Calculated properties

Within DD-r2SCAN, substitutional Si on the Y site (SiY) in C-type O<sub>3</sub>Y<sub>2</sub> (at the Y site with 6 O neighbors (average distance 2.28 Å), spin moment 0 μB in the +1 charge state and 1 μB in the 0 charge state) (remark: one charge is never the lowest (negative U)) is found to have a total mass-weighted distortion ΔQ (+1/0) of 2.62 amu^½ Å and a largest shift in atomic position between the relaxed +1 and 0 charge states of 0.15 angstrom. Within rev-vdW-DF2, 2-atom Sn nanocluster on ML h-BN (most stable structure located, not reacted with the substrate) (remark: the same calculation in r2SCAN+rVV10 missed its lab check; the program warned about an electronic state) is found to have an E<sub>bind</sub> per atom, free-atom reference (positive = stable) of 1.50 eV. Within r2SCAN molecular dynamics, the recoil ejection of F from the surface of rearranged form of fluorinated wurtzite ZnO(10-10), with F (F atom 1.93 Å below the topmost atom, with 3 F-Zn bonds to the surface, recoil along the outward surface normal, 1.34 nm² cell, 0 K) (remark: not checked against measurements) is found to have an est. post-escape outward K.E. of F (recoil energy 7.238 eV) of 0.32 eV and an est. post-escape outward K.E. of F (recoil energy 9.054 eV) of 2.28 eV. Within harmonic transition-state theory on r2SCAN+rVV10//rev-vdW-DF2, the step Al(CH₃CH(CH₂)CH₃)2(EtCp)* ⟶ Al(CH₃CH(CH₂)CH₃)2* + (EtCp)* over Al-terminated Ni₂Al₃(10-11) (remark: the same calculation in rev-vdW-DF2 missed its lab check on barriers) is found to have a log10 of the reverse rate constant in s⁻¹ at 300 °C, per site at unit coverages of 4.3 and a log10 of the reactive sticking coefficient at 300 °C of 0.0. Within TASK on r2SCAN+rVV10 geometries, the TiN/o-ZrO<sub>2</sub>/TiN stack in short circuit ((001)-oriented Pca2_1 film, Ti-terminated (111) electrodes) (8 cation planes thick, rock-salt TiN strained to fit the film, abrupt single-domain model, polarization counted from cubic fluorite, with 1 O removed for each outermost cation at its top interface, polarized toward the top interface) (remark: not checked against measurements; a band edge is near the Fermi level in r2SCAN+rVV10, so carriers may spill into the film; electrons in the film probably pin an interface's barrier; the film became distorted at an interface; a band edge is near the Fermi level in r2SCAN+rVV10, so carriers may spill into the film in the reference capacitor; electrons in the film probably pin an interface's barrier in the reference capacitor) is found to have a change in electron barrier height at the top interface relative to the stoichiometric interface of -0.20 eV. Within RPBE//rev-vdW-DF2, cyclo[CCCHCHCHCH]* on Si/Ti-terminated Ti<sub>5</sub>Si<sub>3</sub>(0001) (remark: the same calculation in rev-vdW-DF2 missed its lab check; the program warned about an electronic state) is found to have a formation energy relative to CH<sub>4</sub>(g) and H<sub>2</sub>(g) of 6.64 eV. Within r2SCAN+rVV10, the reaction Ta(NMe2)5 → Ta(NMe2)4* + NMe2* (dissociative adsorption) on bare TiN(100) (1.16 nm² cell) (remark: the path was followed in a higher electronic state) is found to have a zero-point vibrational energy (ZPVE) correction to the reaction energy of the product relative to the separated reactants of -0.06 eV. Within HSE06, a N–Al defect pair (NO–AlMg) in MgO (charge +1, spin 1/2, about C2v symmetry, nucleus: O with 6 Mg at 2.09 to 2.11 Å, 3.06 Å from the atom with the most spin, mean of 4 alike) is found to have a ¹⁷O A-tensor eigenvalue of smallest magnitude of 0.95 MHz, an oxygen-17 hyperfine interaction tensor eigenvalue with the middle absolute value of 0.97 MHz, a ¹⁷O A-tensor eigenvalue of largest magnitude of -2.86 MHz and a core-polarisation term of the isotropic ¹⁷O HFCC of 0.80 MHz. Within binary-encounter-Bethe (BEB) theory on G0W0 levels//ωB97X-D3(BJ), gaseous NbF5(CO) (name: carbonylpentafluoroniobium) (remark: not checked against measurements) is found to have a total ionisation cross section σ<sub>ion</sub> for 15 eV electrons of 0.0170 Å², a total ionisation cross section σ<sub>ion</sub> for 20 eV electrons of 1.61 Å², a total ionisation cross section σ<sub>ion</sub> for 30 eV electrons of 5.39 Å², a total ionisation cross section σ<sub>ion</sub> for 50 eV electrons of 9.50 Å², a total ionisation cross section σ<sub>ion</sub> for 70 eV electrons of 11.3 Å² and a total ionisation cross section σ<sub>ion</sub> for 100 eV electrons of 12.2 Å². Within PBEsol ΔSCF on r2SCAN+rVV10 geometries, a C atom (bonded to H, O and 2 C) of intact adsorbed AlMe2(OiPr) on β-Si<sub>3</sub>N<sub>4</sub>(0001) surface with 6.0 F and 6.0 NH per nm² (θ = 0.67 nm⁻²) (remark: not checked against measurements; at best metastable, as a reacted form is lower) is found to have a C 1s binding energy shift relative to C bonded to H, O and 2 C in gas-phase AlMe2(OiPr) of -0.90 eV. AlH(CH3) adsorbed on Al-terminated RuAl(100) precovered with 1.9 chd per nm² (1.61 nm² cell, chd: 1,3-cyclohexadiene) was studied in rev-vdW-DF2 (remark: this method missed its lab check on clean surfaces), where its formation energy with respect to solid Al and gas-phase CH<sub>4</sub> equals 0.08 eV. Bi diffusing by the vacancy mechanism in NTa [P-62m] (on the Ta sublattice, in a pair with one Ta vacancy) was studied in RPBE on r2SCAN geometries (remark: not checked against measurements; activation energies built on it missed their lab check), where its diffusion barrier along [001] equals 4.62 eV, its upper limit on the migration energy for diffusion in all three dimensions equals 5.61 eV and its highest transition-state energy among the impurity hops, referenced to the ground-state impurity–vacancy complex equals 0.57 eV. One impact of a neutral 25 eV Ar atom on clean Cu(110) (θ = 0° from the surface normal, impact parameter b = 1.25 Å (Cu, top layer) and 1.01 Å (Cu, depth 1.1 Å), T<sub>slab</sub> = 0 K, depth = 0 at the topmost host atom, negative above) was studied in r2SCAN molecular dynamics (remark: one trajectory, not a mean), where its distance between the projectile and the closest atom at time 1.2 fs equals 3.97 angstrom, its distance between the projectile and the closest atom at time 7.1 fs equals 3.36 angstrom, its distance between the projectile and the closest atom at time 13 fs equals 2.77 angstrom, its distance between the projectile and the closest atom at time 19 fs equals 2.21 angstrom, its distance between the projectile and the closest atom at time 25.1 fs equals 1.74 angstrom and its distance between the projectile and the closest atom at time 32.3 fs equals 1.62 angstrom. Within r2SCAN+rVV10, the band of the antisymmetric B-H stretch of BH2 bonded to two Si (one mode per cell) at the reacting site after the step BH3(g) → BH2* + H* (at neighbouring atoms of two dimers in one row (bare Si and bare Si)) on otherwise H-terminated Si(001)-2×1 (cell area 2.4 nm²) (remark: not checked against measurements; the product may have lower forms) is found to have an infrared band strength per cell for out-of-plane polarisation of 7.3 km/mol. the reaction SiH3Cl* → SiH2Cl* + H* on Si-terminated MnP-type RhSi(011) (axes b < a < c) precovered with 15.2 F per nm² (1.58 nm² cell) was studied in rev-vdW-DF2 (remark: this method missed its lab check on clean surfaces' barriers; the layer has a lower arrangement that the search missed; the surface itself rearranges; counts from the reactant's rearranged layer; the top may be too high, as its layer is in a higher form than the reactant's; may include a further rebuilding of the surface; the layer is metastable; a lower path, on which other bonds change too, may exist; only an estimate, as no saddle converged; a reactant or product has no intact minimum; it binds differently on the clean surface), where its change in apparent activation energy relative to the clean surface, both measured from the gas phase equals 2.06 eV. a bilayer of WSSe (Se-W-S from the bottom) on WSSe (S-W-Se from the bottom) sliding from AbA BcB to AbA CaC stacking (out-of-plane pressure of 8 GPa, stacking labeled bottom to top, anions in uppercase) was studied in rev-vdW-DF2 (remark: not checked against measurements), where its lattice constant (fixed at the monolayer value) equals 3.234 angstrom, its change in the electrostatic potential jump, upper minus lower vacuum equals 218.8 mV, its switchable out-of-plane polarization P_2D (half the absolute change in dipole per area) equals 0.969 pC/m, its single-layer 2D elastic constant C<sub>11</sub> equals 137.3 N/m and its single-layer 2D elastic constant C<sub>12</sub> equals 26.4 N/m. A C atom (bonded to 3 H and N; C-N 1.45 Å) of intact adsorbed Zr(NEtMe)4 on hydroxylated (-111) face of monoclinic-phase ZrO<sub>2</sub> bearing 4.5 bridging OH groups per square nanometer (θ = 0.75 nm⁻²) was studied in PBEsol ΔSCF on r2SCAN+rVV10 geometries (remark: not checked against measurements; a bond of the surface opens), where its C 1s BE shift relative to the average over 4 C atoms with 3 H and one N neighbor in free Zr(NEtMe)4 molecules equals -0.33 eV. Zr diffusing by the vacancy mechanism in MoP [P-6m2] (on the Mo sublattice, in a pair with one Mo vacancy) was studied in PBEsol on r2SCAN geometries (remark: not checked against measurements; a structure wasn't relaxed in its final electronic state; activation energies built on it missed their lab check), where its E<sub>m</sub> in the (001) plane equals 4.16 eV, its upper limit on the migration energy for diffusion in all three dimensions equals 5.66 eV and its highest transition-state energy among the impurity hops, referenced to the ground-state impurity–vacancy complex equals 3.17 eV. Within DD-RSH-CAM, Pt at an interstitial site (Pt<sub>i</sub>) in wurtzite CdS (remark: a lower state may be missing; a further charge may be stable; this method missed its lab check) is found to have an upper limit of the stable charge-state range of 2 e and a lowest stable net charge of 0.00 e. A Zn atom (bonded to 4 O; 3.55 Å from the defect) at an O vacancy holding two H (charge +2; as one H on metal and a hydroxyl; the missing O was bonded to 1 Ga and 3 Zn; nearest metals Zn at 1.7 Å, Zn at 2.0 Å, Zn at 2.9 Å, Ga at 3.0 Å and Zn at 3.1 Å) in amorphous GaZnO_x (Ga/Zn = 1/2) was studied in r2SCAN (remark: not checked against measurements; a learned potential made the glass; includes a lasting rearrangement of the glass; without the cell's charged background, about 0.2 eV higher per unit of positive charge; with the core hole its sign may differ), where its initial-state Zn 1s binding energy relative to the average for zinc in the defect-free film equals 0.17 eV and its initial-state Zn 1s core-level shift (CLS) from the same atom's binding energy in the pristine structure equals 0.15 eV. Within r2SCAN+rVV10, Nd-doped polar orthorhombic ZrO<sub>2</sub> (Pca2₁) with Nd on 6.25% of cation sites and charge-compensating vacancies on 1.56% of O sites ((111) film, -2% biaxial strain, one Zr<sub>30</sub>Nd<sub>2</sub>O<sub>63</sub> SQS) is found to have a volume/cation of 33.89 Å^3, an average anion off-centring along the polar direction, relative to the fluorite sites of 0.268 angstrom and a σ<sub>∥</sub> (mean in-plane stress, tensile positive) of -6.8 GPa. Within ωB97M-V//ωB97X-D3(BJ), the gas-phase ligand exchange Rh(hfac)(CO)2 + Si2H6 → RhH(CO)2 + CF3C(O)CHC(CF3)OSiH2SiH3 (hfac: hexafluoroacetylacetonate) (remark: not checked against measurements) is found to have a 298 K enthalpy of the transition structure for elementary step 1 of 2 on the singlet PES relative to infinitely separated reactants of 50.2 kJ mol⁻¹. CH<sub>3</sub>NC(CH<sub>3</sub>)NC* → CH<sub>2</sub>NC(CH<sub>3</sub>)NC* + H* on Co(0001) was studied in harmonic transition-state theory on RPBE//rev-vdW-DF2, where its log₁₀ of the forward rate constant k<sub>f</sub> (s⁻¹) at 200 °C equals 3.1, its log₁₀ of the forward rate constant k<sub>f</sub> (s⁻¹) at 300 °C equals 4.7, its log₁₀ of the forward rate constant k<sub>f</sub> (s⁻¹) at 400 °C equals 5.8 and its log10 of the reverse rate constant in s⁻¹ at 300 °C, per site at unit coverages equals 8.2. the CH<sub>3</sub>OH* → CH<sub>2</sub>OH* + H* step on the (0001) facet of Ru precovered with 1.3 DMPD per nm² (1.59 nm² cell, dmpd: 2,4-dimethylpentadienyl) was studied in rev-vdW-DF2, where its length of the breaking C-H bond in the transition state equals 1.47 angstrom, its rigid-slab imaginary frequency at the first-order saddle point, given as a positive number equals 987 cm-1, its Bader charge on the adsorbate in the transition state (net) equals -0.18 e and its ZPE correction to E<sub>a</sub>,fwd equals -0.17 eV. Within HSE06 on r2SCAN geometries, a Zn atom (bonded to 4 O; 3.65 Å from the defect) at an O vacancy (charge +2; the missing O was bonded to 2 Ga and 1 Zn; nearest metals Zn at 2.1 Å, Ga at 2.3 Å, Ga at 2.9 Å, Ga at 3.0 Å and Zn at 3.7 Å) in amorphous 1:2:1 indium-gallium-zinc oxide (remark: such values missed their lab check; a learned potential made the glass) is found to have a ⁶⁷Zn quadrupolar coupling constant C_Q of -24.4 MHz. Within LDA, ZrSSe (S-Zr-Se upward) on SnS<sub>2</sub>, AbC AcB stacked heterobilayer (site order bottom to top, uppercase = anion, coherently strained layers) (remark: not checked against measurements) is found to have a calculated energy gap of 0.26 eV. the reaction RhCp(CO)2* → RhCp(CO)* + CO* on Rh(211) precovered with 1.7 (Cp) per nm² (surface cell area 1.78 nm²) was studied in RPBE//rev-vdW-DF2 (remark: the layer rearranges into a higher form than its reference, and a lower one may exist; the search may have missed a lower arrangement of the layer), where its TS energy vs. gas-phase reactant equals -1.12 eV and its change in apparent activation energy relative to the clean surface, both measured from the gas phase equals 1.33 eV. Within r2SCAN ΔSCF, an In atom (with a share of the trapped electrons; neighbours O at 2.18, 2.22 and 2.24 Å; H at 2.45 Å; nearest metal Zn at 2.98 Å; 1.72 Å from the defect) at an O vacancy holding one H (charge -1; as H on metal; the missing O was bonded to 2 In and 1 Zn; nearest metals In at 1.7 Å, Zn at 1.8 Å, In at 2.6 Å, Zn at 2.8 Å and In at 3.0 Å) in amorphous InZnO_x (In/Zn = 1/5) (remark: not checked against measurements; a learned potential made the glass; it may ionize in a larger cell; metals trap two of the electrons, and in HSE06 such forms are almost never as stable as charge +1; without the cell's charged background, about 0.2 eV higher per unit of positive charge) is found to have an In 3d XPS binding energy shift vs. the mean over In atoms in the defect-free film of -0.51 eV. gaseous Ir(O2CH)3 (name: tris(formato)iridium) was studied in binary-encounter-Bethe (BEB) theory on G0W0 levels//ωB97X-D3(BJ) (remark: not checked against measurements), where its total ionisation cross section σ<sub>ion</sub> for 70 eV electrons equals 21.3 Å², its total ionisation cross section σ<sub>ion</sub> for 100 eV electrons equals 21.7 Å², its total ionisation cross section σ<sub>ion</sub> for 200 eV electrons equals 18.4 Å², its total ionisation cross section σ<sub>ion</sub> for 500 eV electrons equals 11.5 Å² and its total ionisation cross section σ<sub>ion</sub> for 1000 eV electrons equals 7.11 Å². Within HSE06, an O vacancy (charge +1; the missing O was bonded to 2 In and 2 Zn; nearest metals Zn at 1.9 Å, In at 2.0 Å, In at 2.5 Å, Zn at 3.0 Å and Ga at 3.4 Å) in amorphous 1:1:2 indium-gallium-zinc oxide (remark: not checked against measurements; a learned potential made the glass) is found to have an energy measured from the midpoint of the two neighbouring charge states' energies (never thermodynamically stable if positive) of 0.64 eV. Within rev-vdW-DF2//r2SCAN+rVV10, the reaction 1/2 S2(g) → S(surface) on initially bare Au(100), after adsorbing 8.9 S per nm² (1.34 nm² cell) (remark: r2SCAN+rVV10 missed its lab check; a rebuilt layer, which a real surface needn't reach) is found to have a ΔE<sub>r</sub> averaged over coverage from 0 to this value of -1.00 eV and an avg. reaction energy, initial coverage 5.9 nm⁻², final coverage as stated of -0.64 eV. Within r2SCAN+rVV10, the reaction BH2* → BH* + H* (decomposition of an adsorbed fragment; the group's H moves to a surface C atom that is bonded to its site) at two bonded surface atoms (C-BH2 and bare C) on otherwise hydrogen-covered diamond (110) surface (1.07 nm² supercell) (remark: other bonds change too; the surface rearranged as it relaxed) is found to have a change in the slab's outward dipole per supercell on going from the initial surface to the saddle point of -0.05 e Å.